| compound | symmetry | system | theory | remark | result |
|---|---|---|---|---|---|
| Zn3Ag3Mg(0001) slab | P63/m, No. 176 | 9.0 Å thick | HSE12 | - | density of states within about 0.2 eV of the Fermi energy 0.346 states/eV per atom |
| Ta4W5 | P-3m1 | (10-10) surface, 15.7 Å film | BLYP | - | density of states within about 0.2 eV of the Fermi energy 0.796 states/eV per atom |
| Ga2MnMg6 | - | thin (10-10)-oriented layer, film thickness ~14 Å, plane indexed on the ordered lattice | HSE12s | not the ground state | density of states within about 0.2 eV of the Fermi energy 0.408 states/eV per atom; spin polarization around the Fermi energy 1.38 %; highest spin moment of any atom 4.538 μB |
| In5Nb2 | - | thin (100)-oriented layer, ~10 Å thick | DFT-LDA | - | density of states within about 0.2 eV of the Fermi energy 0.832 states/eV per atom |
| Bi3Sn2Au4(100) slab | C2/m, No. 12 | 11.8 Å thick | r²SCAN+SOC | doubtful | density of states within about 0.2 eV of the Fermi energy 0.341 states/eV per atom |
| AlMn2Mo(110) slab | Fm-3m, No. 225 | 8.2 Å thick | DFT (PBEsol) | - | density of states within about 0.2 eV of the Fermi energy 0.884 states/eV per atom; spin polarization around the Fermi energy -11.91 %; highest spin moment of any atom 2.163 μB |
| α-FeSi2(110) slab | - | 5.7 Å thick | r2SCAN meta-GGA | - | density of states within about 0.2 eV of the Fermi energy 0.728 states/eV per atom |
| Co2Sc3Si4 | C2/m, No. 12 | - | vdW-DF3-opt2 | - | density of states within about 0.2 eV of the Fermi energy 0.611 states/eV per atom |